Crystal & Method & Silicon-carbon distance in the activated complex (bond being broken) [Å] & Rigid-slab imaginary frequency at the first-order saddle point, given as a positive number [cm^-1] & Transition-state net Bader charge of the adsorbate [e] & ZPE correction to the forward barrier [eV] \\
\hline
surface step cyclo[CH(SiH3)CHCHCHCH]* → (Cp)* + SiH3* on the Si-terminated C54-TiSi2(111) surface & rev-vdW-DF2 & 2.44 & 126 & -0.35 & -0.01 \\